According to r2SCAN, ThIrGa [P-62m] has an interband ε2 (0.5 eV) of 72, an interband ε2 (0.75 eV) of 50, an interband ε2 (1 eV) of 36, an interband ε2 (1.25 eV) of 28, an interband ε2 (1.5 eV) of 25 and an interband ε2 (2 eV) of 19.
According to r2SCAN, PtBi2S [R-3m] has an electrons per atom (filled shells, S 3p) of 4.6 and a band centre from the Fermi level (filled shells, S 3p) of -3.19 eV.